At the HSE06+D4 level, SrCaO$_2$ (space group R$\bar{3}$m, rhombohedral) (under uniaxial strain of -1.2% in the [0001] direction) shows a computed band gap of 4.9 eV.